bare RuAl(110), surface Ru atom (bonded to 6 Al and 4 Ru, and to Cl of the adsorbate; 0.1 Å above the adsorbate-free surface's top heavy atom) beside reacted HCl (split into Cl (on Al and Ru) and H (on Ru)), coverage 1.00 per nm² / RPBE ΔSCF on r²SCAN+rVV10 geometries (remark: its lab check passed, but had no case like this; its calibration, in a metal, may not carry over; other products may be lower) / E$_{B}$(Ru 3d5/2) (E$_{F}$ = 0, calibrated to one experimental line) 278.70 eV
Ru(0001), with a quarter layer of O in hcp hollows (2×2), surface Ru atom (bonded to O and 9 Ru, and to Cl of the adsorbate; 1.1 Å below the adsorbate-free surface's top heavy atom; one of 2 alike) beside reacted HCl (split into Cl (on Ru) and H (on Ru)), coverage 0.99 per nm² / PBEsol ΔSCF on r²SCAN+rVV10 geometries (remark: other products may be lower) / E$_{B}$(Ru 3d5/2) (E$_{F}$ = 0, calibrated to one experimental line) 280.12 eV / ruthenium 3d5/2 core-electron binding energy shift (ΔCEBE) from the same level in the substrate 0.13 eV